tungsten titanium oxide (WTiO4) (I-4m2), +2% biaxial strain in the (001) plane, other dimensions held
functional: DFT (PBE)
lowest optical phonon at the zone centre (negative if imaginary): -70.09 cm⁻¹

BaGa2HfO6 (I-42m)
functional: SevenNet-0 (machine-learned potential)
lowest optical phonon at the zone centre (negative if imaginary): -224.6 cm⁻¹

CaClMoTe2 (I-4m2)
functional: PET-OMat-S (machine-learned potential)
remark: doubtful: it relaxed to a cell whose proportions differ from the given one's by over 8%
lowest optical phonon at the zone centre (negative if imaginary): 10.10 cm⁻¹

hcp iridium (P6_3/mmc)
functional: GFN1-xTB (tight binding)
lowest optical phonon at the zone centre (negative if imaginary): 67.05 cm⁻¹